{"compound": "ordered Mg0.75Cd0.25Te", "space_group": "P-43m", "system": "N_Te defect, ordered alloy", "method": "DD-RSH-CAM", "shortest N–Te bond length, q = +3 [Å]": 2.06, "displacement of N from the lattice site in charge state +3 [Å]": 0.97, "shortest N–Mg bond length, q = +1 [Å]": 2.08, "displacement of N from the lattice site in charge state +1 [Å]": 1.27, "shortest N–Mg bond length, q = 0 [Å]": 2.04, "displacement of N from the lattice site in charge state 0 [Å]": 0.65}